Ga2B2As3Sb (space group P3m1); HSE06; calculated bandgap 0.00 eV
Be2Si2P3As (space group C2); sX-LDA; volume per atom 16.6 Å³ per atom
low-temperature orthorhombic CuLa2O4; SevenNet-0 (machine-learned potential); formation energy per atom -2.62 eV/atom
Zr10PdPt (space group C2/m); LDA (remark: doubtful: it includes the strain energy of another functional's geometry); formation energy per atom -0.26 eV/atom